Formula  Case  Theory  Remark  Result
amorphous ternary oxide containing indium and gallium in a mole ratio of 1 to 5  Ga atom (bonded to 4 O; 3.80 Å from the defect) at an O vacancy (charge +2; the missing O was bonded to 1 In and 2 Ga; nearest metals Ga at 2.1 Å, Ga at 2.3 Å, In at 2.4 Å, Ga at 3.1 Å and Ga at 3.2 Å)  r²SCAN  such values missed their lab check; a learned potential made the glass; includes a lasting rearrangement of the glass  ⁷¹Ga quadrupole coupling C_Q (eQV_zz/h) -23.1 MHz; asymmetry parameter η of the electric field gradient tensor 0.57
amorphous ternary oxide containing gallium and zinc in a mole ratio of 5 to 1  Ga atom (bonded to 4 O at 1.81 to 1.91 Å), melt-quench model no. 6, without defects  r²SCAN  such values missed their lab check; a learned potential made the glass  ⁷¹Ga quadrupole coupling C_Q (eQV_zz/h) 26.4 MHz; asymmetry parameter η of the electric field gradient tensor 0.72
amorphous Ga-Zn oxide (Ga:Zn = 1:1)  Ga atom (with a share of the trapped electrons; neighbours O at 1.85, 1.96 and 2.06 Å; nearest metal Ga at 2.49 Å; 1.22 Å from the defect) at an O vacancy (charge 0; the missing O was bonded to 2 Ga and 2 Zn; nearest metals Ga at 1.2 Å, Ga at 1.6 Å, Zn at 2.4 Å, Zn at 2.4 Å and Zn at 3.4 Å)  LAK on r2SCAN geometries  such values missed their lab check; a learned potential made the glass; the sign means little, as η is near 1  ⁷¹Ga quadrupole coupling C_Q (eQV_zz/h) 24.5 MHz; asymmetry parameter η of the electric field gradient tensor 0.98
amorphous Ga-Zn oxide (Ga:Zn = 2:1)  Ga atom (bonded to 5 O; 3.91 Å from the defect) at an O vacancy holding one H (charge +1; as H on metal; the missing O was bonded to 2 Ga and 2 Zn; nearest metals Ga at 1.7 Å, Ga at 2.2 Å, Zn at 2.5 Å, Zn at 2.5 Å and Zn at 2.9 Å)  r²SCAN  such values missed their lab check; a learned potential made the glass  ⁷¹Ga quadrupole coupling C_Q (eQV_zz/h) 28.4 MHz; asymmetry parameter η of the electric field gradient tensor 0.32
amorphous In-Ga-Zn-O (In:Ga:Zn = 1:4:1)  Ga atom (bonded to 4 O; 3.86 Å from the defect) at interstitial H (charge -1; as a hydroxyl; nearest metals Ga at 2.4 Å, Ga at 2.5 Å, Ga at 2.6 Å, Ga at 3.0 Å and In at 3.1 Å)  HSE06 on r2SCAN geometries  such values missed their lab check; a learned potential made the glass; metals trap two of the electrons, and in HSE06 such forms are almost never as stable as charge +1  ⁷¹Ga quadrupole coupling C_Q (eQV_zz/h) 6.9 MHz
amorphous In-Ga-Zn-O (In:Ga:Zn = 2:3:1)  Ga atom (bonded to 5 O at 1.84 to 2.34 Å), melt-quench model no. 3, without defects  HSE06 on r2SCAN geometries  such values missed their lab check; a learned potential made the glass  ⁷¹Ga quadrupole coupling C_Q (eQV_zz/h) -5.9 MHz
amorphous ternary oxide containing indium and gallium in a mole ratio of 1 to 2  Ga atom (bonded to 5 O; 3.52 Å from the defect) at interstitial H (charge -1; as H on metal; nearest metals Ga at 1.7 Å, In at 1.9 Å, Ga at 3.1 Å, Ga at 3.2 Å and In at 3.2 Å)  r²SCAN  such values missed their lab check; a learned potential made the glass; usually not the lowest form at this charge; includes a lasting rearrangement of the glass  ⁷¹Ga quadrupole coupling C_Q (eQV_zz/h) -15.8 MHz; asymmetry parameter η of the electric field gradient tensor 0.67
amorphous Ga2O3  Ga atom (bonded to 4 O; 2.88 Å from the defect) at an O vacancy (charge +2; the missing O was bonded to 3 Ga; nearest metals Ga at 1.9 Å, Ga at 2.2 Å, Ga at 2.9 Å, Ga at 3.0 Å and Ga at 3.2 Å)  r²SCAN  such values missed their lab check; a learned potential made the glass; includes a lasting rearrangement of the glass  ⁷¹Ga quadrupole coupling C_Q (eQV_zz/h) -7.3 MHz; asymmetry parameter η of the electric field gradient tensor 0.56